Computed values

We ran DFT (r2SCAN) on the (22-43) symmetric tilt grain boundary about the [1-100] axis in hcp Os (remark: this method missed its lab check) and found that its grain boundary energy is 2.683 J/m2 and its excess volume per unit area is 0.33 Å.
When the Σ29 (423)[11-2] symmetric tilt grain boundary in fluorite CoSi2 is calculated with DFT (r2SCAN) (remark: not checked against measurements), the grain boundary energy is 1.323 J/m2 and the excess volume per unit area is 0.23 Å.
When the asymmetric 50.1° grain boundary (2 -3 0)/(-2 8 -7) (Σ39) in fluorite NiSi2 is calculated with DFT (r2SCAN) (remark: not checked against measurements; a lower structure may exist; may depend on the cell's size), the grain boundary energy is 1.06 J/m2.
When a Σ = 21 (541) symmetrical tilt boundary about [-111] in f.c.c. rhodium is calculated with RPBE (remark: the same calculation in r2SCAN missed its lab check; a lower structure may exist), the grain boundary energy is 1.377 J/m2.
We ran RPBE on the Σ21 (4-21)[11-2] symmetric tilt grain boundary in bcc Ta (remark: the same calculation in r2SCAN missed its lab check) and found that its grain boundary energy is 1.367 J/m2.
When the asymmetric 61.9° grain boundary (1 -5 5)/(-7 -1 1) (Σ17) in L12 Ni3Si is calculated with DFT (r2SCAN) (remark: not checked against measurements; its electronic or magnetic state is unsure), the grain boundary energy is 1.1 J/m2.
When the (11-21) symmetric tilt boundary about the [1-100] axis in hexagonal close-packed Ti is calculated with DFT-PBEsol (remark: the same calculation in r2SCAN missed its lab check; a lower structure may exist; may depend on the cell's size), the grain boundary energy is 0.273 J/m2.
When the TiN (B1) Σ17[1-10](334) STGB is calculated with DFT-PBEsol (remark: not checked against measurements), the grain boundary energy is 2.331 J/m2.
When MoSi2 (C11b), (112)[1-10] symmetric tilt grain boundary is calculated with RPBE (remark: not checked against measurements), the grain boundary energy is 1.503 J/m2.
When the Σ25 (534)[11-2] symmetric tilt grain boundary in CsCl-type RhAl is calculated with RPBE (remark: not checked against measurements), the grain boundary energy is 1.381 J/m2.
We ran RPBE on the (11-21) symmetric tilt boundary about the [1-100] axis in hexagonal close-packed Re (remark: the same calculation in r2SCAN missed its lab check; sensitive to the k-points) and found that its grain boundary energy is 0.203 J/m2.
When the Σ59 (553)[1-10] symmetric tilt grain boundary in CsCl-type RuAl is calculated with RPBE (remark: not checked against measurements), the grain boundary energy is 1.320 J/m2.
When the Σ3 [1-10] (55-1)/(117) ATGB in rocksalt TiC is calculated with DFT-PBEsol (remark: not checked against measurements), the grain boundary energy is 1.987 J/m2.
We ran DFT (r2SCAN) on a (-121) twinning interface in monoclinic ZrO2 (remark: not checked against measurements; a lower structure may exist) and found that its grain boundary energy is 1.569 J/m2 and its excess volume per unit area is 0.29 Å.
We ran RPBE on the Σ39 (752)[-111] symmetric tilt grain boundary in bcc Mo (remark: the same calculation in r2SCAN missed its lab check) and found that its grain boundary energy is 1.880 J/m2.
When the (33-68) symmetric tilt boundary about the [1-100] axis in hexagonal close-packed Ru is calculated with DFT-PBEsol (remark: the same calculation in r2SCAN missed its lab check), the grain boundary energy is 2.188 J/m2.
When the (20-21)[1-210] symmetric tilt grain boundary in AlB2-type TiB2 is calculated with RPBE (remark: not checked against measurements), the grain boundary energy is 2.244 J/m2.
When the asymmetric 35.4° grain boundary (1 -4 1)/(-11 -4 5) (Σ27) in L12 Al3Lu is calculated with DFT (r2SCAN) (remark: not checked against measurements), the grain boundary energy is 1.06 J/m2.
We ran DFT-PBEsol on the symmetric [010] tilt grain boundary on the (102) plane in beta-tin (remark: the same calculation in r2SCAN missed its lab check; a lower structure may exist; may depend on the cell's size; sensitive to the k-points) and found that its grain boundary energy is 0.297 J/m2.
When the (20-23) symmetric tilt boundary about the [1-210] axis in hexagonal close-packed Zr is calculated with DFT-PBEsol (remark: the same calculation in r2SCAN missed its lab check; may depend on the cell's size), the grain boundary energy is 0.504 J/m2.
When the Σ27 (552)[1-10] symmetric tilt grain boundary in CsCl-type NiAl is calculated with RPBE (remark: not checked against measurements), the grain boundary energy is 1.152 J/m2.
We ran DFT (r2SCAN) on the Σ25 (710)[001] symmetric tilt grain boundary in bcc W (remark: this method missed its lab check) and found that its grain boundary energy is 2.242 J/m2 and its excess volume per unit area is 0.22 Å.
When Σ3 (111)[1-10] symmetric tilt grain boundary in fcc Al is calculated with RPBE (remark: the same calculation in r2SCAN missed its lab check; sensitive to the k-points), the grain boundary energy is 0.054 J/m2.
We ran DFT (r2SCAN) on the (433) twin boundary in C11b WSi2 (remark: not checked against measurements) and found that its grain boundary energy is 1.851 J/m2 and its excess volume per unit area is 0.25 Å.